optB88-vdW//rev-vdW-DF2 predicts that CH₃C(CH₃)NH_ads on molybdenum (110) (remark: the same calculation in rev-vdW-DF2 missed its lab check) has an adsorption energy (negative if bound) of -2.08 eV and a formation energy (against CH4(g), NH3(g) and H2(g)) of 1.00 eV.
r²SCAN-D4//ωB97X-D3(BJ) gives the gas-phase dissociative ionization e⁻ + SiCl2(NEt2) → SiCl2⁺ + NEt2 + 2 e⁻ (remark: not checked against measurements) a thermochemical threshold energy at 0 K of 11.63 eV.
r²SCAN+rVV10 predicts that the reaction Si-N + H2O → Si-OH + H-N of one molecule with one Si-N bond in amorphous silicon nitride with excess silicon and 13 at.% incorporated H (SiN:H, simulated as Si₅₂N₅₆H₁₆) (at one 1.81 Å bond picked for a low product, with the attacked Si bonded to 1 H, 2 N and 1 Si, and the leaving N to 3 Si at angles of 107° and 133° to the bond) (remark: not checked against measurements; the glass is a bond-switching model; includes a lasting rearrangement of the glass) has an energy of the molecule beside the bond before it reacts (relative to the free gas and the empty glass) of -0.41 eV.
ωB97M-V/C-PCM//B3LYP-D4 with no outer waters and a literature proton hydration energy predicts that the aqueous half-reaction [Co(C2H6O7P2)(H2O)4]⁺ + e⁻ ⇌ [Co(C2H6O7P2)(H2O)4] (ligand, in any protonation state: 1-hydroxyethane-1,1-diphosphonate) (remark: the same calculation in ωB97M-V/SMD missed its lab check) has a standard reduction potential vs SHE of 2.23 V.
PBE0-D3(BJ)/SMD//B3LYP-D4 predicts that the aqueous cleavage of the Si-O bond of Si(OSi(OH)3)2F-OSi(OH)3 (a cluster model of SiO2) by HF2⁻ (plus 3 explicit H2O, etchant conc. 1 M, proceeding associatively) (remark: this method missed its lab check) has a Gibbs energy of the product complex relative to the separated reactants (25 °C) of 1.0 kJ/mol.
RPBE gives an ordered alloy with Be substituting for 1 of 8 Ga atoms in GaN (gallium nitride) [P6₃mc] (wurtzite, charge-neutral Ga₇BeN₈ supercell, space group P3m1, uniaxial tension along [0001], other stress components relaxed) (remark: past the peak, where the crystal may have given way) a true tensile stress (at 8.8% tensile strain) of 16.5 GPa.
ωB97M-V//ωB97X-D3(BJ) gives the PF₃⁺ + O + 2e⁻ channel in electron ionization of gaseous POF₃ (remark: not checked against measurements) a thermochemical threshold energy at 0 K of 16.83 eV.
HSE06 on r²SCAN+rVV10 geometries predicts that 4-layer MoSe₂ with AbA CaC AcA CbC stacking (site order: bottom to top, uppercase = anion) (remark: not checked against measurements) has a calculated band gap of 1.54 eV.
LAK predicts that Ru on Hf's site in a stack of amorphous HfO2 between Ru(0001) electrodes (mixed O/Ru site (5 O, 3 Ru), 2.1 Å from the electrode's outermost plane at interface 1, 10.5×10¹³ cm⁻²) (remark: one site in one model; includes another atom's leaving its site) has a number of Bader electrons that the electrode gains from the defect of -1.17 and a Bader charge of the Ru atom of 0.81 e.
scalar-relativistic Hartree-Fock predicts that the N + N system (two neutral atoms in free space) (state: lowest found, energy reference: free atoms) (remark: not checked against measurements) has an interaction energy (0.25 Å apart) of 763.6 eV, an interaction energy (0.3 Å apart) of 521.7 eV, an interaction energy (0.35 Å apart) of 377.1 eV, an interaction energy (0.4 Å apart) of 278.2 eV, an interaction energy (0.45 Å apart) of 201.5 eV and an interaction energy (0.5 Å apart) of 142.5 eV.
r²SCAN+rVV10 predicts that SiMe4 adsorbed on bare RuAl(110) (coverage 1.00 per nm², intact) has a net Bader charge on the adsorbate of 0.00 e and a work function change on adsorption of -0.74 eV.
r²SCAN+rVV10 with HSE06 band edges predicts that the point defect Ruᵢ in InP (indium phosphide) (remark: a lower state may be missing; less sure for a partly filled d or f shell; a charge may not be stable) has a transition level above valence band (+2/+1) of 0.22 eV and a transition level below conduction band (+2/+1) of 1.20 eV.
r²SCAN predicts that an ordered alloy with Ge substituting for 1 of 32 Si atoms in Si [Fd3̄m] (charge-neutral Si₃₁Ge cell with I4̄3m symmetry, under [111] uniaxial tensile stress, remaining stresses zero) has a strain energy (at 1% tensile strain) of 1.2 meV/atom, a strain energy (at 2.5% tensile strain) of 7.4 meV/atom, a strain energy (at 5% tensile strain) of 28.8 meV/atom, a strain energy (at 7.5% tensile strain) of 62.7 meV/atom, a strain energy (at 10% tensile strain) of 107.4 meV/atom and a strain energy (at 12.5% tensile strain) of 160.9 meV/atom.
r²SCAN+rVV10//rev-vdW-DF2 gives Al–ligand bond cleavage in adsorbed Al(N(CH₃)₂)3Cl yielding surface-bound Al(N(CH₃)₂)2Cl and N(CH₃)₂ fragments on Al-terminated Al₃Ta(110) (remark: this method puts whole depositions too far uphill) a reaction energy (each species adsorbed separately) of -1.05 eV.
PBEsol ΔSCF on r²SCAN geometries predicts that Hᵢ–N_Ge in Ge (at the measured lattice, charge 0, atom: Ge with 1 N at 2.08 Å and 3 Ge at 2.43 to 2.51 Å, 2.1 Å from the defect) (remark: such values missed their lab check; one k-point can split like atoms by about 0.3 eV; less sure, as charge may have moved towards the hole) has a core-level Ge 2p binding-energy shift (relative to the perfect crystal) of 0.47 eV.
PBEsol gives sulfur segregated at the Mo(110)∥Si-terminated 3C-SiC(111) coincidence interface (one impurity atom per 0.84 nm², near-coincidence match of 6:5 surface cells, in-plane rotation 19.5°, misfit accommodated by straining SiC 2.3% and 0.2%) (remark: not checked against measurements; an idealized interface, with no sites tried inside the SiC) a segregation energy from a substitutional site in bulk Mo (negative if bound) (most stable site) of -1.62 eV.
HSE06 predicts that Ca4Rh3H12 [Im-3m] (r2SCAN structure) has a ballistic conductance per area (across the (001) plane) of 0.290 ×10¹⁵ S/m², a ballistic conductance per area (across the (110) plane) of 0.356 ×10¹⁵ S/m² and a ballistic conductance per area (across the (111) plane) of 0.394 ×10¹⁵ S/m².
ωB97X-D3(BJ) predicts that gaseous SnMeF2 (name: difluoro(methyl)tin) has a Sn-C distance of 2.162 Å, a Sn-F distance (center to ligand) of 1.930 Å, a C-Sn-F angle of 105 degrees and a F-Sn-F angle of 101 degrees.
optB86b-vdW on r²SCAN geometries gives sodium diffusing by the vacancy mechanism in Ru [P6₃/mmc] (substituting for Ru, as a complex with a vacant Ru site) (remark: not checked against measurements) a migration barrier (in all three dimensions) of 2.18 eV, a top of the highest hop in which the guest moves (above the lowest guest-vacancy pair) of 0.42 eV and a solute-vacancy binding energy (positive if they attract) of 0.49 eV.
transition-state theory on RPBE//r²SCAN+rVV10 predicts that the reaction Si-H* + Si2Cl6 → Si-Si(SiCl3)Cl2* + HCl (ligand exchange on a hydrogen-ended surface; SiCl3 = trichlorosilyl) on 4H-SiC(0001), with one H on each top Si atom (0.98 nm² cell) (remark: not checked against measurements; on the hexagonally stacked one of this polytype's two terraces) has a log10 of the rate of crossing the barrier in s⁻¹ (from the gas at 1 Torr, per free site, 100 °C) of -57.3, a log10 of the rate of crossing the barrier in s⁻¹ (from the gas at 1 Torr, per free site, 200 °C) of -45.0, a log10 of the rate of crossing the barrier in s⁻¹ (from the gas at 1 Torr, per free site, 300 °C) of -37.0 and a log10 of the rate of crossing the barrier in s⁻¹ (from the gas at 1 Torr, per free site, 400 °C) of -31.3.
harmonic transition-state theory on r²SCAN+rVV10//rev-vdW-DF2 gives the surface reaction NH₂_ads → NH_ads + H_ads on NiAl(110), Al/Ni termination (remark: the same calculation in rev-vdW-DF2 missed its lab check on barriers) a log10 of the forward rate constant in s⁻¹ (200 °C) of 5.4, a log10 of the forward rate constant in s⁻¹ (300 °C) of 6.8, a log10 of the forward rate constant in s⁻¹ (400 °C) of 7.7 and a log10 of the backward rate constant in s⁻¹ (300 °C, per site at unit coverages) of 2.8.
PBE0-D3(BJ)/SMD//B3LYP-D4 predicts that the aqueous cleavage of the Si-H bond of SiH(SiH3)2-H (a cluster model of silicon) by HO2⁻ (keeping its O-O bond) (3 further explicit waters, etchant at 1 mol/L, associative path) (remark: this method missed its lab check; the change with temperature is unreliable) has a log10 of the Eyring rate per bond in s⁻¹ (80 °C, 1 mol/L of etchant) of 1.7.
r²SCAN+rVV10 gives zb-Al₀.₈₃Sc₀.₁₇N:In with In on 12.5% of cation sites (fully relaxed Al₃₄Sc₈In₆N₄₈ supercell, one special quasi-random structure) (remark: not checked against measurements) an energy relative to the wurtzite phase of 64.4 meV per formula unit.
r²SCAN+rVV10 gives a substrate-free Hf₀.₅Zr₀.₅O₂ film with a thickness of 6 cation layers, cut parallel to the (001) plane of the polar Pca21 crystal (polar axis c, Hf and Zr in alternate planes, with 2 × (OH⁻ added on the positive face and H⁺ added on the negative face) per 26 Å² cell, faces named by its polarization as cut) (remark: not checked against measurements; the film left that phase as it relaxed, and what it became depends on the search) an excess stress per face along the cell's 5.04 Å edge (positive if tensile) of -1.80 N/m, an excess stress per face perpendicular to the cell's 5.04 Å edge (positive if tensile) of 1.94 N/m and a magnitude of the shear excess stress per face along the cell's 5.04 Å edge of 0.38 N/m.